Simulation summary

crystal  symmetry  case  theory  result
Cu4Sc2Lu2O4Se3S  I4mm  -  r2SCAN  ρ 7.074 g cm⁻³; average nearest-neighbor distance ⟨d_NN⟩ 2.270 Å; a 5.287 Å; lattice constant c 17.25 Å; average nearest-neighbor distance around Se (CN = 4) 2.515 Å; average nearest-neighbor distance around S (CN = 4) 2.357 Å
PbTe  -  film with its surfaces parallel to the (11-20) planes, ca. 11 Å thick, outermost lead exchanged for germanium  HSE06  calculated lowest direct bandgap 0.368 eV
Co4LaCaGe4  P4/mmm  substitutional Zr impurity at the La site (Zr_La), sublattice concentration 1/4  r2SCAN  ΔE_sub 0.89 eV
MgCa3O4  Pmmm  -  HSE06  calculated largest energy gap near the Fermi level 5.636 eV; calculated E_LUMO − E_HOMO 5.636 eV